Calculated properties

With HSE06 on r2SCAN geometries, we obtain for a Zn atom (bonded to 4 O; 2.32 Å from the defect) at interstitial H (charge +1; as a hydroxyl; nearest metals Zn at 2.3 Å, Ga at 2.4 Å, In at 2.5 Å, In at 2.8 Å and Zn at 3.0 Å) in InGaZnO4 (amorphous, quench rate = 3 K/ps) (remark: such values missed their lab check; a learned potential made the glass; includes a lasting rearrangement of the glass; the sign means little, as η is near 1) a zinc-67 quadrupolar coupling C_Q of 24.4 MHz.
With r2SCAN with a full core hole, we obtain for an O atom (neighbours Ga at 1.93 Å (which has 4 O), Ga at 2.02 Å (4 O), Zn at 2.07 Å (5 O), In at 2.30 Å (5 O); 2.9 Å from the defect) at an O vacancy (charge +2; the missing O was bonded to 2 Ga and 1 Zn; nearest metals Zn at 2.2 Å, Ga at 2.3 Å, Ga at 2.6 Å, Zn at 3.3 Å and Zn at 3.5 Å) in amorphous multicomponent oxide with In, Ga and Zn cations in a mole ratio of 1:2:1 (1 eV broadening, energy scale calibrated to ZnO's measured peak) (remark: such values missed their lab check; a learned potential made the glass) an oxygen K-edge photoabsorption onset (defined by σ reaching 0.25 Mb) of 531.90 eV, a spectral centroid E_c of the oxygen K-edge absorption in the range 528 to 548 eV of 538.57 eV, an O K-edge XANES peak energy (peak 1 of 2) of 534.5 eV and an energy position of oxygen K-edge XANES peak 2 of 2 of 540.8 eV.
With HSE06 at r2SCAN's lattice, we obtain for Hf on Si's site next to P on Si's site in β-Si3N4 [P63/m] (charge -1, C1 but nearly Cs symmetry) (remark: the structure may be metastable in r2SCAN) a defect bond length d_P-N (shortest) of 1.621 angstrom.
With LAK, we obtain for HfCoAs [Pnma] (r2SCAN structure, axes b < a < c) (remark: its Fermi surface is small, so slight doping could change this greatly) a G/A (ballistic) across (001) of 0.0360 ×10¹⁵ S/m², a G/A (ballistic) across (100) of 0.0309 ×10¹⁵ S/m², a G/A (ballistic) across (010) of 0.0514 ×10¹⁵ S/m², a G/A (ballistic) across (110) of 0.0476 ×10¹⁵ S/m², a G/A (ballistic) across (101) of 0.0363 ×10¹⁵ S/m² and a G/A (ballistic) across (011) of 0.0490 ×10¹⁵ S/m².
With rev-vdW-DF2, we obtain for Ir(CH3C(O)CC(CH3)O)(CO)2 adsorbed on Ir(111) precovered with 5.6 CO per nm² (1.61 nm² cell) (remark: this method missed its lab check on clean surfaces) a reaction energy to form it from solid iridium and gaseous CH4, H2O and H2 of 7.71 eV and an E_ads − E_ads(clean surface), positive if weaker of 0.68 eV.
With PBEsol, we obtain for Cu on Ru's site in B2 RuAl [Pm-3m] (remark: not checked against measurements) a trace of the relaxation volume tensor of -0.7 Å^3, a dE_f/dε for biaxial strain in the (001) plane, tension positive of 10 meV/% and a dE_f/dε (uniaxial stress ∥ [100], tensile ε > 0) of 3 meV/%.
With r2SCAN+rVV10, we obtain for the band of the rock of SiH2 bonded to I and O (mixed with the twist of SiH2 bonded to I and O; skeletal bend at SiH2 bonded to I and O; one mode per cell) at the reacting site before the step O-SiH2I* + H2O → O-SiH2(OH)* + HI (earlier: SiH2I2 binds at O-H and loses I as HI) on hydroxylated α-cristobalite SiO2(101) (single silanols, 4.9 OH/nm²) (1.6 nm² cell) (remark: such values missed their lab check in r2SCAN+rVV10) a harmonic wavenumber of 592 1/cm and a harmonic band position after H → D exchange of 440 1/cm.
Calculations on the (N_O + V_O) complex in hafnium silicate [I41/amd, No. 141] (charge +2, spin 1/2, about Cs symmetry, nucleus: Hf with 6 O at 2.00 to 2.21 Å and 1 N at 2.26 Å, 2.26 Å from the atom with the most spin) with r2SCAN on HSE06 geometries yield a net unpaired spin inside the atomic Voronoi polyhedron of -0.014 electrons.